Computed values

dried a-SiO₂ surface (strained, exposed Si, 1.4 free OH nm⁻²), band of the symmetric Si-C stretch of CH3 bonded to Si (mixed with the motion of the slab's own bonds; symmetric Si-O stretch of O bonded to two Si; one mode per cell) at the reacting site after the step O-H* + SiMe3(NMe2) → O-SiMe3* + HNMe2, simulation cell of 1.5 nm² by rev-vdW-DF2 (remark: such values missed their lab check in r2SCAN+rVV10; one small patch, and a learned potential made the glass; the product may have lower forms; less sure, as it couples to atoms that were held) => harmonic wavenumber 564 cm⁻¹
β-Si₃N₄(10-10) with 4.5 NH₂/nm² and 4.5 NH/nm², band of the scissor of NH2 bonded to Si (4 modes per cell) at the reacting site after the step N-H* + HfCl4 → N-HfCl3* + HCl, simulation cell of 1.3 nm² by rev-vdW-DF2 (remark: such values missed their lab check in r2SCAN+rVV10; the product may have lower forms) => intensity-weighted band center in the harmonic approximation 1532 cm⁻¹